[ωB97M-V//ωB97X-D3(BJ)] gas-phase reaction e + SiHF2I → SiHFI + F⁺ + 2e (remark: not checked against measurements): thermodynamic threshold (T = 0 K) = 24.11 eV
[HSE06 on r2SCAN geometries] reduced-density amorphous InGaZnO4 (ρ = 5.53 g cm⁻³), In atom (neighbours O at 2.07, 2.13, 2.13, 2.14 and 2.20 Å; nearest metal In at 3.21 Å; 2.72 Å from the defect) at an O vacancy holding one H (charge 0; as H on metal; the missing O was bonded to 4 In; nearest metals In at 2.1 Å, In at 2.2 Å, In at 2.6 Å, In at 2.7 Å and Ga at 3.6 Å) (remark: not checked against measurements; a learned potential made the glass; this method's Ga and In couplings were 30 to 70% too small in two measured radicals; the isotropic part lacks core polarization; this form is never the stable one in HSE06): A_iso(¹¹⁵In) = -16.1 MHz, principal value of A(¹¹⁵In) with the smallest magnitude = -15.8 MHz, intermediate-magnitude principal value of the ¹¹⁵In hyperfine tensor = -16.1 MHz, principal hyperfine parameter Aii of ¹¹⁵In (largest in magnitude) = -16.5 MHz
[r2SCAN ΔSCF on r2SCAN+rVV10 geometries] clean (100) surface of TiN, S atom (bonded to H and C, and to Ti of the surface) of intact adsorbed EtSH, adsorbed at an areal density of 0.86/nm² (remark: not checked against measurements): core-level S 2p3/2 binding-energy shift (relative to S bonded to H and C in gaseous EtSH, after adding the adsorbate-free surface's work function) = -2.12 eV, initial-state part of the S 2p3/2 shift (relative to S bonded to H and C in gaseous EtSH, after adding the adsorbate-free surface's work function) = 0.95 eV, final-state (screening) part of the S 2p3/2 shift (relative to S bonded to H and C in gaseous EtSH, after adding the adsorbate-free surface's work function) = -3.07 eV
[optB88-vdW//r2SCAN+rVV10] clean Ru(0001) surface, reaction RuCp2 → C10H9Ru* + H* (by C-H scission; RuCp2 = bis(cyclopentadienyl)ruthenium) at a full inhibitor layer of 3-hexyne (bound by hexyne → C6H9* + ½ H2; 3.2 per nm²), less one molecule per cell,, in-plane cell area 1.57 nm² (remark: not checked against measurements): energy change of reaction from isolated reactants to adsorbed products = 0.39 eV
[LAK on r2SCAN geometries] amorphous In-Ga-Zn oxide (In:Ga:Zn = 2:1:2), In atom (bonded to 5 O; 2.52 Å from the defect) at an O vacancy holding one H (charge -1; as H on metal; the missing O was bonded to 1 In, 1 Ga and 2 Zn; nearest metals Ga at 1.5 Å, In at 1.9 Å, Zn at 2.2 Å, In at 3.0 Å and In at 3.6 Å) (remark: such values missed their lab check, which had only other elements; a learned potential made the glass; metals trap two of the electrons, and in HSE06 such forms are almost never as stable as charge +1; the sign means little, as η is near 1): QCC C_Q for In-115 = -329 MHz
[harmonic transition-state theory on rev-vdW-DF2] reaction Mo(C6H6)2* + O* → Mo(C6H6)* + cyclo[CH(O)CHCHCHCHCH]* on Mo(110) precovered with 9.1 O per nm², slab cell with a surface area of 1.75 nm² (remark: this method missed its lab check on clean surfaces' barriers; the barrier may be far too high, as the path may not begin at the reactant's lowest pose; a lower path, on which other bonds change too, may exist; DFT didn't follow the whole path; may be too fast, as any rise to the separated fragments isn't counted): log10 of the forward rate constant in s⁻¹ at 200 °C, per site at unit coverages = -3.6, log10 of the forward rate constant in s⁻¹ at 300 °C, per site at unit coverages = -0.8, log10 of the forward rate constant in s⁻¹ at 400 °C, per site at unit coverages = 1.2
[LDA] monoclinic (P21/c) Hf0.5Zr0.5O2 with Sc on 3.12% of the cation sites and P on 3.12% of the cation sites, stress-free, one quasi-random Hf15Zr15ScPO64 cell: mean static dielectric constant at fixed strain = 18.5, minimum principal value of the static relative permittivity tensor at fixed strain = 15.6, ε2^S (static, ε1^S ≤ ε2^S ≤ ε3^S, principal values) = 19.2, maximum principal value of the clamped static dielectric tensor (constant strain) = 20.6
[ωB97X-D3(BJ)] the transition state of the gas-phase ligand exchange Ir(acac)(CO)2 + AlCl3 → IrCl(CO)2 + Al(acac)Cl2, singlet path, step 2 of 2; acac: acetylacetonate: length of the Ir–O bond that is cleaved in the reaction = 2.17 angstrom, Ir-O MBO (bond broken on reaction) = 0.18, length of the Al–Cl bond that is cleaved in the reaction = 3.43 angstrom, Al-Cl MBO (bond broken on reaction) = 0.08, r(Ir–Cl) for the bond made in the reaction = 2.31 angstrom, Ir-Cl Mayer bond order (bond formed by the reaction) = 0.75
[r2SCAN+rVV10] wurtzite Al0.67Sc0.33N with 8.33% La on the cation sublattice, (0001) film, in-plane biaxial strain -1%, a single quasi-random Al28Sc16La4N48 configuration (remark: this method missed its lab check): electromechanical coupling coefficient k_t² = 13.7 %
[r²SCAN] diamond cubic Si (Fd-3m), B–Cu defect pair (B_Si–Cu_i), C3v-symmetric defect, net charge 0 (remark: further local modes may be missing): smallest bond length r(B–Si) at the defect centre (64-site cell, one-point Brillouin-zone sampling) = 2.071 angstrom, net spin magnetic moment = 0 Bohr magnetons
[PBEsol] SiO2 (P3121), α-quartz structure, in compression along [2-1-10], other stresses relaxed: compressive true stress σ_true at 0.8% compressive strain = 0.57 GPa, compressive true stress σ_true at 2% compressive strain = 1.36 GPa, compressive true stress σ_true at 4% compressive strain = 2.83 GPa, compressive true stress σ_true at 6% compressive strain = 4.34 GPa, compressive true stress σ_true at 8% compressive strain = 5.92 GPa, compressive true stress σ_true at 10% compressive strain = 7.51 GPa
[ωB97X-D3(BJ)] gaseous SiH2(SH), name: dihydrido(sulfanyl)silicon: Hirshfeld charge q(Si) = 0.19 e, charge from Hirshfeld population analysis on each terminal H bound to the central Si = -0.06 e, sum of Hirshfeld atomic charges over the SH fragment = -0.06 e, spin population (Hirshfeld) of the silicon atom = 0.74, Hirshfeld spin density on each terminal H of the central Si atom = 0.04, Hirshfeld spin population on the sulfanyl ligand = 0.15
[PBEsol + Landauer transport] 7-atomic-layer N-terminated rock-salt TaN(111) interlayer between two C11b-type MoSi2(110) slabs, stack listed bottom to top, 3:7:3 surface unit cells, maximum strain 3.3%, twist between close-packed rows of successive crystals 19° then 19° (remark: the same calculation in r2SCAN missed its lab check on sharp joins of pure metals; an idealized interface; sensitive to the cell, as the crystal has few channels): area-specific resistance = 40.4 fΩ m², 1 − T̄ (T̄ = mean electron transmission probability) = 83.3 %, Landauer conductance divided by cross-sectional area = 0.02062 ×10¹⁵ S/m²
[PBEsol ΔSCF on HSE06 geometries] amorphous InGaZnO4 capped with amorphous Al2O3, added N atom (bonded to 1 O at 1.54 Å, 1 Al at 1.87 Å, 1 Ga at 2.05 Å and 1 In at 2.26 Å; at the interface) at an O vacancy with added NH (charge +2; 1.4 Å into the amorphous InGaZnO4 from the interface) in a stack (remark: atoms' shifts narrowly missed their lab check; one small model of the interface; includes a wider rearrangement of the stack; the passivant doesn't stay bonded at the defect; a final state kept from drawing electrons into an empty level): N 1s photoelectron binding energy Eb (from the a-InGaZnO4 valence-band top, scale anchored to one experimental line) = 397.64 eV
[PBEsol] antipolar orthorhombic (Pbca) ZrO2 with Ce on 6.25% of the cation sites, clamped to the polar phase's (111) plane at 0% biaxial strain, in its own lowest orientation, one quasi-random Zr30Ce2O64 cell (remark: not checked against measurements): energy difference from the polar Pca2_1 film, E − E_film(Pca2_1) = -6.7 meV per formula unit
[PBEsol] cluster of 2 In atoms on freestanding single-layer MoS2 with one S vacancy per 16 top-layer S sites, lowest total energy among the structures sampled, no cluster-surface reaction (remark: the same calculation in r2SCAN+rVV10 missed its lab check; each separated part has a vacancy of its own; the flat form isn't level): Eb/n relative to isolated adatoms (positive = attractive) = -0.12 eV, ΔE for detaching one adatom to infinite separation on the surface = -0.24 eV
[PBE0-D3(BJ)//ωB97X-D3(BJ)] gaseous Al(OH), name: hydroxoaluminium (remark: not checked against measurements): vertical IP = 9.00 eV, first adiabatic ionization energy = 8.89 eV
[scalar-relativistic ωB97M-V] an isolated pair of neutral H and Ti atoms, lowest electronic state found, head-on collision, by centre-of-mass energy (remark: not checked against measurements): distance of closest approach r0 at E = 1000 eV = 0.1412 angstrom, distance of closest approach r0 at E = 3000 eV = 0.0678 angstrom
[LC-ωPBE-D3(BJ)/SMD//B3LYP-D4] aqueous cleavage of the Hf-O bond of Hf(OH)3-OAl(OH)2(H2O) (a cluster model of doped or mixed HfO2) by H3PO4, explicit solvation by 3 further H2O, 1 mol dm⁻³ etchant, mechanism in which the metal first coordinates the new ligand (remark: this method missed its lab check; the metal has fewer neighbors than in many solids, so may react far more easily than its film; the metal may hold too few waters; ωB97M-V's barriers on metals are below measured ones; forms with a further bridge, which can be much lower, were left out): Gibbs energy of activation at 25 °C taken as the largest increase from the reactants or any preceding minimum = 61.7 kJ/mol, decadic logarithm of the Eyring–Polanyi rate per bond in s⁻¹ at 25 °C with etchant at 1 mol dm⁻³ = 2.0
[ωB97X-D3(BJ)] gaseous Me2O⁺, doublet, cation of: dimethyl ether: ZPE = 2.083 eV
[r2SCAN+rVV10] single Na atom on freestanding monolayer 1H-MoSe2 with an O_Se substitutional defect in the upper face, at the top of the penetration barrier: height above the mid-plane of the sheet = -0.62 angstrom, Bader effective charge of Na, positive for electron loss = 0.79 e, Hirshfeld moment on Na = 0.01 Bohr magnetons, net magnetic moment (spin) = 1 Bohr magnetons, shortest Na-O distance = 2.14 angstrom, shortest Na-Se distance = 2.48 angstrom
[ωB97M-V//ωB97X-D3(BJ)] gas-phase DEA reaction TaCl2(OH) + e⁻ → TaCl(OH)⁻ + Cl (remark: not checked against measurements; a ground state's spin is unsure; spin-contaminated): thermodynamic threshold (T = 0 K) = 3.83 eV
[CCSD(T)//ωB97X-D3(BJ)] gas-phase dissociative electron attachment e⁻ + AlCp → Al⁻ + Cp (remark: not checked against measurements): thermodynamic threshold (T = 0 K) = 3.58 eV
[r2SCAN with HSE06 band edges] cubic SrTiO3 (Pm-3m), P on Sr's site (remark: a further charge may be stable): highest thermodynamically stable charge state = 3 e, lowest thermodynamically stable charge state = 1 e